At the HSE06 level, a defect pair of N-site As and a Ga self-interstitial in wurtzite GaN (No. 186) shows a (3+/1+) defect level above the top of the valence band of 2.00 eV and a (3+/1+) defect level below the bottom of the conduction band of 1.20 eV. According to HSE06, Cs2MnBr4(001) (No. 62) (terminated by Cs over 2 Br, from the bulk band edges) has an ionisation energy of 6.18 eV. According to r²SCAN with HSE06 band edges, Se-site F in BiRuSe (No. 14) (Δμ at the growth limit of lowest defect ΔHf) has a formation energy (EF = Eg/2) of 2.62 eV. According to r²SCAN+rVV10 with HSE06 band edges, Bi-site Sn in Bi2TeS2 (No. 160) (3a site at x = 0, y = 0, z = 0.21, growth conditions giving the lowest defect formation energy) has a formation energy (EF = Eg/2) of 0.20 eV. According to r2SCAN, the (100) surface of Y2Co3Al9 (Cmcm) (ending in CoAl2 over Y) has a surface relaxation Δz of the outer Al atoms (relative to the slab center, outward positive) of 0.01 Å and a surface relaxation Δz of the outer Co atoms (relative to the slab center, outward positive) of -0.15 Å. At the DD-RSH-CAM level, interstitial H in Ba4La3F17 (P1) (remark: further charges may be stable) shows a (1+/1-) defect level above the top of the valence band of 7.31 eV and a (1+/1-) defect level below the bottom of the conduction band of 4.22 eV. According to r²SCAN with HSE06 band edges, O vacancy in CaGeO3 (I41/a) (site 16f at 0.07 0.33 0.03) (remark: further charges may be stable) has a zero-phonon line energy E_ZPL for capture of a hole by the defect with charge 0 of 2.62 eV, an E_rel (h⁺ capture at q = 0) of 1.10 eV, an average phonon energy for hole capture in charge state 0 of 58 meV, a lower bound on the Huang–Rhys factor S for hole capture in charge state 0 of 19.0, a classical hole capture barrier (q = 0) of 0.53 eV and a peak photon energy emitted if hole capture by the 0 charge state is radiative of 1.52 eV. At the HSE06 level, SrP2(11-1) (No. 14) (terminated by P over P and Sr, from the bulk band edges) shows an ionisation energy of 3.83 eV. At the r2SCAN level, MnSnSb(010) (No. 69) (terminated by a half-occupied layer of Sb over Sn) shows a surface relaxation Δz of the outer Sb atoms (relative to the slab center, outward positive) of -0.24 Å. According to HSE06, a vacant Mg site in ordered Mg0.5Cd0.5Te0.25Se0.75 (No. 5) (remark: further charges may be stable) has a (2+/0) defect level above the top of the valence band of 0.73 eV, a (2+/0) defect level below the bottom of the conduction band of 1.66 eV, a (0/1-) defect level above the top of the valence band of 1.14 eV, a (0/1-) defect level below the bottom of the conduction band of 1.25 eV, a (1-/2-) defect level above the top of the valence band of 1.16 eV and a (1-/2-) defect level below the bottom of the conduction band of 1.23 eV. According to HSE06, interstitial H in Ag10Si3S11 (P-1) has a (1+/1-) defect level above the top of the valence band of 1.28 eV and a (1+/1-) defect level below the bottom of the conduction band of 0.73 eV. At the HSE06 level, Si on Zn's site next to Si on Zn's site in wurtzite ZnO (P63mc) (remark: Si_Zn–Si_Zn(+4) may not be converged) shows a binding energy Eb (positive = bound) for Fermi energy at the valence band edge of -2.23 eV, a binding energy Eb (positive = bound) for Fermi energy at mid-gap of -2.23 eV, a binding energy Eb (positive = bound) for Fermi energy at the conduction band edge of -2.23 eV and a binding energy Eb (positive = bound) for neutral pair from neutral constituents of -2.23 eV. At the HSE06 level, the (201) surface of Sr3GaP3 (Cmce) (ending in Sr over P, P, Sr and Ga, from the bulk band edges) shows an ionisation energy of 4.15 eV. At the HSE06 level, Rb2SnTe5(100) (No. 140) (terminated by 2 Te over Rb2SnTe, from the bulk band edges) shows an ionisation energy of 5.11 eV. At the r2SCAN level, LaPt(110) (No. 63) (terminated by Pt over La) shows a surface relaxation Δz of the outer Pt atoms (relative to the slab center, outward positive) of -0.31 Å. At the r²SCAN with HSE06 band edges level, O-site N in In2O(PO4) (No. 2) (2i site at (0.21, 0.18, 0.71), under the growth conditions most favorable for the defect) shows a formation energy (charge +1, Fermi level at VBM) of 1.05 eV, a formation energy (charge 0, Fermi level at VBM) of 1.84 eV and a formation energy (charge -1, Fermi level at VBM) of 3.30 eV.